compound; symmetry; case; method; remark; result
Cr₄V₃; R3m, No. 160; Mn substituting for vanadium (site 1 of 3), 1 out of 12; r2SCAN-L; -; density of states within about 0.4 eV of the Fermi level 0.771 states/eV per atom
AuZrGe₂; C2/m, No. 12; neutral Au self-interstitial, calculated in a cell of 32 atoms; optB88-vdW; -; density of states within about 0.4 eV of the Fermi level 0.397 states/eV per atom
RuFeHfSr₃O₉; P3m1, No. 156; -; PBEsol; -; "density of states within about 0.4 eV of the Fermi level 0.291 states/eV per atom; spin polarisation near the Fermi level -32.47 %; largest spin moment on one atom 1.485 μB"
Pt₃RhCa₂Si₄; C222, No. 21; -; HSE06; -; density of states within about 0.4 eV of the Fermi level 0.284 states/eV per atom
Ti₃B₄; C2/m, No. 12; Ga substituting for B (3-fold site), 1 out of 20; HSE06; -; density of states within about 0.4 eV of the Fermi level 0.250 states/eV per atom
InPd₁₂Sb₃; P4/mmm, No. 123; Cd substituting for Sb (site 1 of 2), 1 out of 6; LDA (VWN); -; density of states within about 0.4 eV of the Fermi level 0.377 states/eV per atom
alpha-iron disilicide; -; Mn substituting for Si, 1 out of 16; LDA; -; "density of states within about 0.4 eV of the Fermi level 0.401 states/eV per atom; spin polarisation near the Fermi level 9.92 %; net spin moment of the cell 4.134 μB; largest spin moment on one atom 3.448 μB"
MnTaTi₂; P4/mmm, No. 123; Zr substituting for Ti, 1 out of 16; r2SCAN+SOC; -; density of states within about 0.4 eV of the Fermi level 0.955 states/eV per atom
CoK₂F₆; Fm3̄m, No. 225; -; PBEsol; -; "density of states within about 0.4 eV of the Fermi level 0.473 states/eV per atom; spin polarisation near the Fermi level -94.55 %; largest spin moment on one atom 0.802 μB"
NiTi₃S₆; R3̄, No. 148; -; BEEF-vdW; -; density of states within about 0.4 eV of the Fermi level 0.483 states/eV per atom
ZnPd₄Sr₂P₃; P4̄m2, No. 115; Cd substituting for Pd (site 1 of 3), 1 out of 16; HSE06; -; density of states within about 0.4 eV of the Fermi level 0.344 states/eV per atom
Ni₂Sc₂Si; Immm, No. 71; Ga substituting for Si, 16.7% Ga substitution; r2SCAN+rVV10; -; density of states within about 0.4 eV of the Fermi level 0.688 states/eV per atom
Al₆RhGe₂; P31m, No. 157; neutral Al-site vacancy (11-fold site), calculated in a cell of 54 atoms; HSE06; -; density of states within about 0.4 eV of the Fermi level 0.187 states/eV per atom
fluorite-type cobalt disilicide; Fm3̄m, No. 225; As substituting for Co, 1 out of 8; r2SCAN+rVV10; -; density of states within about 0.4 eV of the Fermi level 0.207 states/eV per atom
Sc₆SiSe₅; C2/m, No. 12; -; LDA; -; density of states within about 0.4 eV of the Fermi level 0.482 states/eV per atom
Mo₅Nb₆Ge; C2/m, No. 12; neutral Nb-site vacancy (next to 1 Ge, 7 Mo and 6 Nb), calculated in a cell of 24 atoms; r2SCAN+SOC; -; density of states within about 0.4 eV of the Fermi level 0.724 states/eV per atom
AlGaPd₂Mg₄; P6̄m2, No. 187; Pt substituting for Pd (next to 3 Al and 8 Mg), 1 out of 8; HSE06; doubtful; density of states within about 0.4 eV of the Fermi level 0.232 states/eV per atom
Zr₂ScMg₃; C2/m, No. 12; -; r2SCAN; -; density of states within about 0.4 eV of the Fermi level 0.869 states/eV per atom
VMo; Pm-3m; Nb substituting for V, 1 in 16; TM; -; density of states within about 0.4 eV of the Fermi level 0.848 states/eV per atom
B1 cadmium selenide; -; -; vdW-DF-cx; -; density of states within about 0.4 eV of the Fermi level 0.326 states/eV per atom
WTi₅; Cmmm, No. 65; -; HSE06; -; density of states within about 0.4 eV of the Fermi level 0.815 states/eV per atom
Hf₂ScBa₃O₉; P3̄m1, No. 164; -; optB86b-vdW; -; density of states within about 0.4 eV of the Fermi level 0.610 states/eV per atom
Zn₄CaSi₃; P4/mmm, No. 123; neutral Ca-site vacancy, calculated in a cell of 32 atoms; r2SCAN+rVV10; -; density of states within about 0.4 eV of the Fermi level 0.207 states/eV per atom
Nb₂Zr₂CN; P4mm, No. 99; Hf substituting for Zr (next to 1 N), 12.5% Hf substitution; HSE06; -; density of states within about 0.4 eV of the Fermi level 0.455 states/eV per atom
Ir₂La₅O₁₂; C2/m, No. 12; Sn substituting for Ir, 1 out of 4; MGGAC; doubtful: a missing or small moment may come from starting with too little spin, or none; density of states within about 0.4 eV of the Fermi level 0.310 states/eV per atom
Cu₃Ni; P4/mmm, No. 123; neutral Ni-on-Cu antisite defect (next to 12 Cu), calculated in a cell of 32 atoms; BEEF-vdW; -; density of states within about 0.4 eV of the Fermi level 0.781 states/eV per atom
ScTiNi4Al2; Amm2; -; rMS-RPBEl; -; density of states within about 0.4 eV of the Fermi level 0.710 states/eV per atom
Mo3Pd13; Amm2; Pt substituting for Pd (site 1 of 7), 1 in 26; HSE06; -; density of states within about 0.4 eV of the Fermi level 0.565 states/eV per atom
Mn₅Si₃; P6₃/mcm, No. 193; Sb substituting for Si, 16.7% Sb substitution; PBEsol; -; "density of states within about 0.4 eV of the Fermi level 0.887 states/eV per atom; spin polarisation near the Fermi level 2.24 %; net spin moment of the cell 20.93 μB; largest spin moment on one atom 3.168 μB"
Zn₄Pd₂Y; P4₂/mnm, No. 136; neutral Zn-site vacancy, calculated in a cell of 28 atoms; HSE06; -; density of states within about 0.4 eV of the Fermi level 0.333 states/eV per atom
B2 cobalt aluminide; Pm3̄m, No. 221; Ge substituting for Co, 1 out of 16; r2SCAN; -; "density of states within about 0.4 eV of the Fermi level 0.383 states/eV per atom; spin polarisation near the Fermi level 28.97 %; net spin moment of the cell 5.97 μB; largest spin moment on one atom 0.673 μB"
Bi₅HfLa₃; P6₃/mcm, No. 193; -; r2SCAN; -; density of states within about 0.4 eV of the Fermi level 0.336 states/eV per atom